Computed values

Er1 I6 Pu1 in No. 148 by hybrid DFT (HSE06) (remark: 4f levels left out) → theoretical band gap 2.53 eV
Ni1 O24 P6 Sn2 Ti3 in No. 146 by hybrid DFT (HSE06) → theoretical band gap 3.93 eV